crystal; space group; system; method; remark; result
Sc₂In₃; P4/m, No. 83; neutral vacancy on the In sublattice (next to 8 In and 4 Sc), 30-atom supercell, Sc-rich conditions; HSE06; doubtful: it includes the strain energy of another functional's geometry; formation energy -0.13 eV
(11-20)-oriented LiSrP surface; P6₃/mmc, No. 194; 8.7-Å-thick slab; TASK; -; electron affinity χ 0.55 eV
Ta2N; P-31m; Y substituting for Ta, 1 in 18; HSE06; -; density of states N(E) averaged over approximately EF ± 0.4 eV 0.226 states/eV per atom
Li₄IrO₄; I4/m, No. 87; -; r²SCAN+D3(BJ)-ATM; not the ground state; E_f -1.71 eV atom⁻¹